Crystal, Space group, Case, Theory, Specific surface energy [J m⁻²]
nickel beryllium silicide Ni2Be3Si, R-3m, "(11-20)-oriented surface, without spin polarization", r²SCAN, 2.03
Li2Hg, P6222, (10-10) surface, r²SCAN, 0.60
Ge1 N2 Ti4, Cmcm, (1 3 0)-oriented surface, r²SCAN, 1.57
Zn4In2As3I5, Pmm2, (010) surface, r²SCAN+rVV10, 0.27